First-principles data

Formula; Case; Method; Remark; Lower bound of log10 of the oxidized-Ru-to-SiO2 uptake-rate ratio at 150 °C; Lower bound of log10 of the oxidized-Ru-to-SiO2 uptake-rate ratio at 250 °C; Lower bound of log10 of the oxidized-Ru-to-SiO2 uptake-rate ratio at 350 °C; log10(r_ox-Ru/r_SiO2) upper bound (150 °C); log10(r_ox-Ru/r_SiO2) upper bound (250 °C); log10(r_ox-Ru/r_SiO2) upper bound (350 °C)
disordered RuO2 layer on Ru(0001), with 3.8 OH per nm² (a model of ruthenium's native oxide) versus amorphous SiO2 with 4.1 OH per nm²; initial uptake of RuO4 with no inhibitor, precursor at 10 Pa; transition-state theory on r2SCAN+rVV10 (no better than guessing on published processes); "this method missed its lab check on sticking probabilities; first steps on ideal surfaces, not a film's selectivity; one patch of a glass that a learned potential made; the limits are for a further step that takes 1 s or no time; the slab has a lower form; this approach missed its lab check on selectivity; uptake on oxidised Ru may be too high"; 11.3; 10.0; 9.1; 23.4; 22.0; 21.1